α-quartz silica, (N_{O} + Li_{i}) complex, charge -1, spin 1/2, about C1 symmetry, nucleus: Si with 4 O at 1.66 to 1.74 Å, with the most spin
functional: r2SCAN on HSE06 geometries
remark: this charge is never the stable one
site spin magnetisation (Voronoi-cell integration): 0.496 electrons

Ru(0001), with a quarter layer of O in hcp hollows (2×2), band of the rock of CH3 bonded to N (mixed with the antisymmetric N-C stretch of CH3 bonded to N; the 2nd highest in wavenumber of 3 such; 12 modes per cell) at the reacting site after the step Hf(NMe2)4 → Hf(NMe2)3* + NMe2*, 1.0 nm² cell
functional: r2SCAN+rVV10
remark: not checked against measurements; the product may have lower forms
out-of-plane IR intensity per cell: 5.9 km/mol

ruthenium monosilicide (#221), Os diffusion via vacancies, replacing ruthenium, with a ruthenium-site vacancy as its partner
functional: DFT-r2SCAN
remark: not checked against measurements; sensitive to the numerical settings; activation energies built on it missed their lab check
migration barrier in all three dimensions: 4.79 eV
maximum saddle-point energy of the dopant-moving jumps, with the lowest dopant–vacancy pair as zero: 4.79 eV

H-terminated Ge(111) with one H per top-layer Ge atom, etch step (*Ge)GeCl3 + H(g) → *Ge• + GeHCl3(g) (H• breaking the last Ge-Ge back bond), 1.25 nm^2 surface supercell
functional: r2SCAN+rVV10
remark: not checked against measurements; its electronic state is in doubt
E_rxn, isolated reactants to isolated products: -0.60 eV
energy of reaction from the isolated reactants to the adsorbed products, without desorption: -0.87 eV
desorption energy of the product molecule: 0.27 eV

substitutional V on the Pd site in amorphous Pd80Si20, site-averaged
functional: RPBE on r2SCAN geometries
remark: not checked against measurements; a learned potential made the glass; only 2 sites gave a value; sites were chosen for an easy hop of the host's atom
ΔE‡ for the hop into a neighboring Pd vacancy: 0.27 eV

α-alumina (#167), Fe_{Al}, q = +1, 2 unpaired e⁻, directional avg., excl. free-carrier scattering
functional: r2SCAN + T-matrix and Boltzmann transport
remark: this method missed its lab check on dopants that give free carriers; the defect's scattering is probably a little low; leaves out scattering by the defect's spin or reorientation; the change in the bonds probably reaches beyond the atoms calculated
lattice heat conductivity for 1 × 10¹⁷ defects per cubic centimetre at room temperature: 39.5 W/(m K)
phononic thermal conductivity at room temperature with 1 × 10¹⁸ defects per cubic centimeter: 39.5 W/(m K)
phonon contribution to the thermal conductivity at room temperature with 1 × 10¹⁹ defects per cm³: 39.0 W/(m K)
κ_latt(300 K) at a defect concentration of 1×10²⁰ cm⁻³: 35.5 W/(m K)
κ_lat(300 K) at a defect concentration of 1×10²¹ cm⁻³: 23.4 W/(m K)

thermal ALD of CuAl2 on Al/Cu-terminated θ-CuAl2(101) from Cu(hfac)(vtms), then AlCl3, then H2, doses: 10 Pa for 2 s then 100 Pa for 10 s then 100 Pa for 10 s, with 5 s purges, hfac: hexafluoroacetylacetonate, vtms: vinyltrimethylsilane, SiC5H12
functional: a mean-field microkinetic model on optB88-vdW//rev-vdW-DF2 (worse than guessing on published processes)
remark: this model missed its lab check; the precursor already loosens a ligand as it lands; the model has no sink for the precursor's carbon, so any that stays limits growth; saturation is unsure, as dense layers rebuild the surface; no growth of CuAl2; that may be false, as this functional puts deposition too far uphill; not yet steady
net GPC (Al, 400 °C): 0.00 atoms/nm²
net GPC (Cu, 400 °C): 0.021 atoms/nm²

Si(111) surface with each topmost Si atom bonded to one H atom, etch step (*Si)SiI3 + HI(g) → *SiH + SiI4(g) (HI breaking the last Si-Si back bond), supercell cross-section 1.15 nm²
functional: r2SCAN+rVV10
newly formed Si–H bond distance in the product state: 1.49 Å

supported Nb_4 cluster on 1L HfS2 (1T polytype), adsorption only, no surface reaction
functional: rev-vdW-DF2
remark: the same calculation in r2SCAN+rVV10 missed its lab check; rests on an intact structure that is metastable against reacting with the surface; the flat form isn't level
energy of the heaped or upright form relative to the flat-lying form: -0.59 eV

monoclinic hafnium oxide, (Ba_{Hf} + W_{Hf}) complex, charge +1, spin 1/2, about C1 symmetry, nucleus: O with 1 O at 2.03 Å and 4 Hf at 2.15 to 2.79 Å, with the most spin
functional: DFT-HSE06
remark: a lower, rearranged state exists
¹⁷O principal hyperfine coupling constant (smallest in magnitude): 8.95 MHz
¹⁷O principal hyperfine coupling constant (middle by magnitude): 10.6 MHz
¹⁷O principal hyperfine coupling constant (largest in magnitude): -260 MHz
core contribution to the ¹⁷O Fermi contact term: 77.7 MHz

clean GaSb (110), neutral Te atom on Sb's site, periodic surface cell, 1.58 nm²
functional: RPBE//r2SCAN+rVV10
remark: r2SCAN+rVV10 missed its lab check; may include the trapping of the dopant's carrier
energy change on moving the atom from the sixth layer to the top layer: -0.47 eV
subsurface segregation energy from layer 6 to layer 2, negative if favored: -0.12 eV
6th-to-3rd-layer segregation energy, negative when segregation is favoured: 0.07 eV
fourth-layer segregation energy, referenced to the sixth layer, negative if favourable: 0.08 eV

clean (111) facet of bixbyite-structured In2O3, Hf atom (bonded to 4 Cl, and to O of the surface) of intact adsorbed HfCl4, 0.56 nm⁻² coverage
functional: r2SCAN ΔSCF on r2SCAN+rVV10 geometries
remark: its lab check passed, but had no case like this; partly dissociated, with a bond stretched by over 18%; its calibration, in a metal, may not carry over; at best metastable, as a reacted form is lower; less sure for a transition metal in a compound
EB(Hf 4f7/2) (adsorbate-free surface E_vac = 0, calibrated to one experimental line): 21.99 eV

monoclinic zirconia, (Hf_{Zr} + N_{O}) complex, charge 0, spin 1/2, on the O site with 3 Zr at a mean 2.09 Å, about C1 symmetry, nucleus: O with 3 Zr at 2.05 to 2.15 Å, 2.83 Å from the atom with the most spin
functional: DFT-HSE06
remark: this charge is never the stable one
¹⁷O Fermi contact term: -5.44 MHz
A_dip(¹⁷O) (A∥ = A_iso + 2A_dip): -4.04 MHz
site spin magnetisation (Voronoi-cell integration): 0.024 electrons
atomic s spin population ρs (PAW sphere): 0.001 electrons
spin-up minus spin-down p occupation in the atom's PAW sphere: 0.019 electrons

(01-12) CrF3 at the fivefold site, reaction Cr* + 3 F* + Hacac(g) → Cr vacancy + CrF2(acac)(g) + HF(g) at a top Cr atom (originally bonded to 5 F), 1.27 nm^2 surface supercell
functional: r2SCAN+rVV10
remark: this method missed its lab check on which materials etch; includes a rearrangement of the surface
overall reaction energy, normalized per atom removed: 5.45 eV

divanadium nitride (#162), Rh_{N}, most favorable crystallographically distinct site, rich conditions limited only by the pure elements or spontaneous vacancies, no other intermetallics or compounds included
functional: DFT-r2SCAN
remark: not checked against measurements
heat of solution of bulk rhodium at the V-rich limit: 2.93 eV
heat of solution of bulk rhodium at the N-rich limit: 6.21 eV

amorphous In-Ga oxide (In:Ga = 3:1), In atom (bonded to 4 O; 3.06 Å from the defect) at an O vacancy (charge +2; the missing O was bonded to 2 In and 1 Ga; nearest metals Ga at 2.1 Å, In at 2.5 Å, In at 2.7 Å, In at 3.1 Å and In at 3.2 Å)
functional: DFT-r2SCAN
remark: not checked against measurements; a learned potential made the glass; without the cell's charged background, about 0.2 eV higher per unit of positive charge; with the core hole its sign may differ
initial-state In 1s core-level binding energy shift relative to the In average in the defect-free film: 0.08 eV
defect-induced initial-state shift in the In 1s binding energy of the same atom: -0.12 eV

Al(CH3CH(CH2)CH3)2(Me-amd) adsorbed on Al-terminated RuAl(100), Me-amd: N,N'-dimethylacetamidinate
functional: optB88-vdW//rev-vdW-DF2
remark: the same calculation in rev-vdW-DF2 missed its lab check on binding energies
ΔG_ads (harmonic approximation, 300 °C, 10 Pa): 0.04 eV
ΔG_ads (harmonic approximation, 400 °C, 10 Pa): 0.38 eV

loss of one H atom from adsorbed CHNH2 to the surface, forming CNH2* and H*, on Si-terminated Mo5Si3(110)
functional: harmonic transition-state theory on RPBE//rev-vdW-DF2
log10 of the forward rate coefficient in s⁻¹ at 200 °C: 9.7
log10 of the forward rate coefficient in s⁻¹ at 300 °C: 10.5
log10 of the forward rate coefficient in s⁻¹ at 400 °C: 11.1
log10(k_rev/s⁻¹) at 300 °C, per site at unit coverages: 4.0

gas-phase reaction HfH(OMe)3 → Hf(OMe)3 + H
functional: a collision-limit estimate on ωB97M(2)//PBE0-D3(BJ)
remark: not checked against measurements
log10 of the upper-bound first-order rate constant (s⁻¹) in the high-pressure limit at 200 °C: -19.4
log10 of the upper-bound first-order rate constant (s⁻¹) in the high-pressure limit at 300 °C: -13.0
log10 of the upper-bound first-order rate constant (s⁻¹) in the high-pressure limit at 400 °C: -8.5

rutile titanium dioxide, (Ga_{Ti} + V_{O}) complex, charge 0, spin 1/2, about C1 symmetry, nucleus: O with 3 Ti at 1.85 to 2.02 Å, 2.02 Å from the atom with the most spin
functional: DFT-HSE06
remark: the defect's images may have set the spin's place
¹⁷O principal hyperfine coupling constant (smallest in magnitude): 0.58 MHz
¹⁷O principal hyperfine coupling constant (middle by magnitude): 8.15 MHz
¹⁷O principal hyperfine coupling constant (largest in magnitude): 10.9 MHz
core contribution to the ¹⁷O Fermi contact term: -1.50 MHz

InGaZnO4 (amorphous, quench rate = 3 K/ps), O atom (bonded to 2 In, 1 Ga and 1 Zn; 3.96 Å from the defect) at interstitial H (charge -1; as a hydroxyl; nearest metals Zn at 2.5 Å, In at 2.6 Å, In at 2.7 Å, In at 2.7 Å and In at 2.7 Å)
functional: LAK on r2SCAN geometries
remark: such values missed their lab check; a learned potential made the glass; metals trap two of the electrons, and in HSE06 such forms are almost never as stable as charge +1; includes a lasting rearrangement of the glass
nuclear quadrupole coupling constant C_Q of ¹⁷O: 2.01 MHz

cleavage of the Si–O bond by aqueous F⁻ in the SiF3-OSiH3 cluster model of SiO2, 4 additional explicit H₂O, etchant at 1 mol L⁻¹, alternative pathway (associative) rather than the lowest found
functional: PBE0-D3(BJ)/SMD//B3LYP-D4
remark: this method missed its lab check; rough, as a constrained structure stands in for a saddle
Gibbs free energy of activation ΔG‡ at 25 °C for the greatest climb from the reactants or any previously reached minimum: 38.0 kJ mol⁻¹

SiH2Cl2* → SiHCl2* + H* over Si-terminated Mo3Si(110) in the presence of 3.0 CO per nm², cell cross-section 1.35 nm^2
functional: r2SCAN+rVV10//rev-vdW-DF2
remark: the same calculation in rev-vdW-DF2 missed its lab check on clean surfaces' barriers; the top lies below the separated reactants or products
Ea of the reverse step, with the products adsorbed apart as the reference: -0.05 eV
ETS relative to the gas-phase reactant: -1.42 eV
transition-state energy relative to that on the clean surface, both referenced to the gas phase: 0.06 eV

Si-doped BAs (F-43m, 3.12% of B sites substituted, 1.1×10²¹ cm⁻³), periodic dopants in the neutral charge state, lattice vectors of the r2SCAN-relaxed undoped host, spin-orbit effects omitted
functional: DFT-r2SCAN
remark: the same calculation in HSE06 missed its lab check
calculated band gap change of the undoped host at the same electron concentration in a jellium background: -0.010 eV
m*e,opt of the undoped host at matched carrier density with jellium compensation: 0.372 m_e
bare plasma frequency ωp of the dopant-free host with equally many electrons in jellium: 2.06 eV